Computed values

LAK on r2SCAN geometries gives an O atom (neighbours Zn at 1.91 Å (which has 4 O), Zn at 2.06 Å (4 O), In at 2.10 Å (5 O), In at 2.27 Å (6 O); H at 2.20 Å; 2.2 Å from the defect) at interstitial H (charge 0; as H on metal; nearest metals Zn at 1.6 Å, Zn at 1.9 Å, In at 2.4 Å, Zn at 3.1 Å and Zn at 3.2 Å) in amorphous In-Zn oxide (In:Zn = 1:1) (remark: a learned potential made the glass; the structure isn't a minimum in HSE06; this form is never the stable one in HSE06) a local s spin magnetization inside the PAW sphere of 0.003 electrons and a p-orbital spin population in the atom's PAW sphere of 0.112 electrons.
LAK on r2SCAN geometries predicts that an In atom (bonded to 6 O at 2.08 to 2.33 Å) (the higher in coupling of 2 such) in amorphous 5:1:6 indium-gallium-zinc oxide (defect-free, quenched sample 3) (remark: such values missed their lab check, which had only other elements; a learned potential made the glass) has a C_Q (e²qQ/h) of ¹¹⁵In of 177 MHz.
DD-RSH-CAM gives a substitutional Zr impurity at the Si site (Zr(Si)) in ordered Ge0.25Si0.75 (P-4m2, no. 115) (an ordered alloy, on the 2g site with 2 Si + 2 Ge neighbours at a mean 2.38 Å) a distance between Zr and its nearest neighbor Si in the 0 charge state of 2.54 Å and a Zr dopant offset from the lattice site at q = 0 of 0.94 Å.
HISS predicts that a C vacancy defect (Vac(C)) in 4H-carborundum (P63mc, no. 186) (on the quasi-cubic site of C, net spin 0 μB at charge +2 and 1 μB at charge +1) has a configuration coordinate displacement ΔQ for the +2/+1 transition of 1.69 amu^½ Å and a largest shift in atomic position between the relaxed +2 and +1 charge states of 0.18 Å.
ωB97X-D3(BJ) gives gaseous Ir(MeCp)(CO)2⁺ (doublet, cation of: dicarbonyl(methylcyclopentadienyl)iridium) a Hirshfeld atomic charge of Ir of 0.21 e, a Hirshfeld charge q(MeCp) of 0.50 e, a charge per CO ligand (Hirshfeld) of 0.14 e, an Ir Hirshfeld spin population of 0.50, a MeCp spin population (Hirshfeld) of 0.31 and a Hirshfeld-integrated spin density on each CO fragment of 0.09.
DFT-r2SCAN predicts that a substitutional Os impurity at the Zr site (Os(Zr)) in baddeleyite (zirconium oxide) (net spin 3 μB at charge +1 and 2 μB at charge 0) (remark: such values missed their lab check) has a reorganization energy in charge state +1, from the optimized geometry of charge state 0 of 0.75 eV, a Huang-Rhys parameter for charge state +1, from the relaxed geometry of charge state 0 of 13, a 1D effective phonon energy ħΩ, charge +1, +1/0 CCD of 49 meV, a reorganization energy in charge state 0, from the optimized geometry of charge state +1 of 0.75 eV, a Huang-Rhys parameter for charge state 0, from the relaxed geometry of charge state +1 of 13 and a 1D effective phonon energy ħΩ, charge 0, +1/0 CCD of 48 meV.
r2SCAN on HSE06 geometries gives a substitutional Al impurity at the Ge site (Al(Ge)) in tetragonal germanium oxide (charge 0, spin 1/2, about Cs symmetry, nucleus: O with 3 Ge at 1.89 to 1.90 Å, 2.66 Å from the atom with the most spin, mean of 2 alike) (remark: in a test radical the isotropic part was over 25% off the all-electron value) an isotropic ¹⁷O hyperfine constant A_iso of -3.01 MHz and an anisotropic ¹⁷O hyperfine coupling constant b (A∥ = a + 2b) of -5.68 MHz.
r2SCAN+rVV10 gives the reaction Ti(hfac)4* → Ti vacancy + Ti(hfac)4(g) at a top Ti atom (originally bonded to 4 O and 2 F) on fluorinated anatase TiO2(101), with 10.3 F per nm² (1.16 nm² cell) (remark: not checked against measurements; crowded by its periodic images) an energy to desorb the etch product of 2.41 eV.
PBE0-D3(BJ) gives gaseous TaCl4(OH) a total dipole moment of 1.50 D, a HOMO energy level of -9.02 eV, a calculated HOMO–LUMO gap of 5.56 eV, a vibrational zero-point energy of 48.9 kJ mol⁻¹, an absolute entropy at 298 K (standard state) of 411 J/(mol K) and a strongest infrared absorption peak, harmonic wavenumber of 602 cm⁻¹.
B3LYP-D4/C-PCM predicts that Ge cluster model Ge(OH)3-GeH3 undergoing Ge-Ge oxidation by HO2⁻ in water (3 further explicit waters, etchant at 1 mol/L, multistep oxidation) (remark: this method missed its lab check; ωB97M-V's barriers for Ge and SiGe are far above those from measured etch rates) has a Gibbs free energy increase at 25 °C between the two points that define the ωB97M-V barrier of 61.6 kJ mol⁻¹.
r2SCAN ΔSCF on r2SCAN+rVV10 geometries predicts that an O atom (in O2; bonded to O, and to 2 Cu of the surface; one of 2 alike) of reacted O3 (split into O (on Cu) and O2 (on Cu)) on bare Cu(100) surface (coverage 0.99 per nm²) (remark: not checked against measurements; other products may be lower) has a shift in the oxygen 1s binding energy with respect to oxygen bonded to oxygen in gaseous O3, once the adsorbate-free surface's work function is added of -6.89 eV, an O 1s core-level shift in the initial-state approximation (referenced to O bonded to O in gas-phase O3, with the pre-adsorption work function added) of -2.12 eV and a final-state contribution to the O 1s core-level shift relative to O bonded to O in gas-phase O3 after adding the work function of the adsorbate-free surface of -4.77 eV.
r2SCAN + Boltzmann transport with a constant mean free path predicts that AlZrNi2 (Fm-3m, no. 225) (r2SCAN structure) (remark: this method missed its lab check; the lattice has imaginary phonons at 295 K in one or more functionals; the bands' parts of the mean Hall coefficient nearly cancel, so unequal scattering could change even its sign) has an initial slope dρ_H/dB of the ordinary Hall resistivity at 295 K (negative if electron-like) of 0.059 ×10⁻¹⁰ m³/C.
LAK gives D019 Ir3Mo (r2SCAN structure) an average Fermi velocity of 5.78 ×10⁵ m/s.
r2SCAN+rVV10 on rescaled r2SCAN geometries gives AlSc (Pm-3m, no. 221) a formation enthalpy of -0.5 eV per atom.
RPA@PBEsol//r2SCAN+rVV10 gives H2S adsorbed on α-quartz SiO2(10-10) with 7.6 vicinal silanols per nm² (coverage 0.76 per nm², intact) (remark: the same calculation in CCSD(T)-corrected RPA+rSE missed its lab check) an adsorption energy E_ads (negative = exothermic) of -0.26 eV.
DFT-r2SCAN predicts that Ta at the Σ19 symmetric tilt grain boundary of bcc Mo with boundary plane (116) and tilt axis [1-10] (substituting on the most compressed Mo site, one solute atom per 0.61 nm²) (remark: this method missed its lab check) has an E_seg vs. substitutional solute in bulk Mo (E_seg < 0: segregation favored) of 0.61 eV.